First-principles data

formula & symmetry & case & method & remark & result \\
\hline
a-InGaO (In:Ga = 2:1) & - & O atom (bonded to 3 In and 1 Ga; 2.66 Å from the defect) at an O vacancy (charge +2; the missing O was bonded to 1 In and 2 Ga; nearest metals Ga at 2.1 Å, In at 2.4 Å, Ga at 2.6 Å, In at 3.3 Å and In at 3.3 Å) & LAK on r2SCAN geometries & such values missed their lab check; a learned potential made the glass & quadrupole coupling C_Q of ¹⁷O -2.49 MHz \\
bare Cu(111) & - & reaction HfCp(NMe2)3 → C11H22HfN3* + H* (by C-H scission; HfCp(NMe2)3 = (cyclopentadienyl)tris(dimethylamido)hafnium) at a full inhibitor layer of butylphosphonic acid (bound by BuPO3H2 → PC4H10O3* + ½ H2; 5.4 per nm²), 1.48 nm² cell & r2SCAN+rVV10 & not checked against measurements; a surface atom is drawn up, over an unknown barrier; from a constrained structure, not a true saddle; the inhibitors move aside, over an unknown barrier & transition-state energy (relative to the separated reactants) 3.70 eV; activation barrier (from the adsorbed state) 4.28 eV; shift of the transition-state energy by the inhibitor (inhibited less uninhibited surface, each at its best site) 4.34 eV \\
anatase TiO2 & I41/amd & Y on Ti's site, charge +1, spin 1, about D2d symmetry, nucleus: O with 3 Ti at 1.92 to 1.99 Å, 2.68 Å from the atom with the most spin, mean of 8 alike & DD-PBE0 on HSE06 geometries & a lower, rearranged state exists & isotropic ¹⁷O hyperfine coupling a -4.52 MHz; axial ¹⁷O hyperfine coupling b (A∥ = a + 2b) -3.62 MHz; net spin on the atom (in its Voronoi cell) 0.042 electrons \\
atomic oxygen (one atom) on free-standing pristine ML 1H-MoS$_{2}$ & - & - & RPBE-D3(0) on r2SCAN+rVV10 geometries & r2SCAN+rVV10 missed the one such barrier measured; bonds of the sheet break open; partly strain, at r2SCAN+rVV10's lattice constant & barrier to pass through the sheet from where it lands 3.63 eV; energy relative to the free atom (at the transition state for passing through) 0.23 eV; energy relative to ½ O2 (at the transition state for passing through) 3.11 eV \\
orthorhombic Hf$_{0.5}$Zr$_{0.5}$O$_{2}$ slab between the (111) surfaces of two TiN electrodes, with a further 5.6 O atoms per square nanometre & - & O atom (bonded to 2 Zr at 2.05 to 2.10 Å and 1 Hf at 2.10 Å; 2.9 Å from the defect's centre; 3.6 Å into the orthorhombic Hf0.5Zr0.5O2 from the electrode's outer plane that the polarization points away from) at an O vacancy (1.3 Å outside the electrode's outer plane that the polarization points away from) in a stack & r2SCAN ΔSCF & atoms' shifts narrowly missed their lab check; one small model of the interface; the oxide has a head-to-head domain wall & core-level O 1s binding-energy shift (relative to the same atom without the defect) -0.12 eV \\
OH-terminated amorphous Al$_{2}$O$_{3}$ (7.2 OH nm⁻²) & - & reaction [C6H6N]* + MoCl5 → Cl* + [C6H6N]MoCl4 at a full inhibitor layer of aniline (bound by aniline + OH* → C6H6N* + H2O; 4.5 per nm²), 1.11 nm² surface unit cell & HSE06-D3(BJ)//r2SCAN+rVV10 & not checked against measurements; a higher saddle may lie on the way; from a constrained structure, not a true saddle; one patch of a glass that a learned potential made; the constraint may raise the top; the slab has a lower form & transition-state energy (relative to the separated reactants) 1.68 eV \\
first transition state in the aqueous cleavage of the Si-Si bond of SiH3-SiH3 (a cluster model of silicon) by water (helped by NH3) & - & 3 further explicit waters, etchant at 1 mol/L, associative path; at this point: Si-O forms and H transfer & B3LYP-D4/C-PCM & - & Si-Si distance (bond to the leaving group) 2.344 Å; magnitude of the imaginary frequency 100 cm-1; Si-O distance (forming bond) 2.207 Å; angle between the forming bond and the bond to the leaving group 82 degrees \\
gas-phase ion-pair formation e⁻ + V(O)Me3 → VMe3⁺ (rearranged) + O⁻ + e⁻ & - & - & B2GP-PLYP-D3(BJ)//ωB97X-D3(BJ) & not checked against measurements & thermochemical threshold energy at 0 K 12.44 eV \\